Simulation summary

| Formula | Symmetry | Method | Minimum distance from Al to its nearest neighbors [Å] | Longest Al–neighbour distance in the first coordination sphere [Å] |
|---|---|---|---|---|
| ordered Al0.5Ga1.5NSb | Cm | PBEsol | 1.926 | 1.926 |